With r2SCAN on r2SCAN+rVV10 geometries, we obtain for a free-standing (-111) film of 6 cation layers cut from monoclinic (P21/c) Hf0.5Zr0.5O2 (Hf and Zr in alternate planes, bare, doped with 1 Ta for Hf and 1 N for O per 44 Å² cell, dopants in the second cation layer) (remark: the same calculation in r2SCAN+rVV10 missed its lab check) an E_seg relative to the middle of the film (negative means favorable) of -0.184 eV per Ta.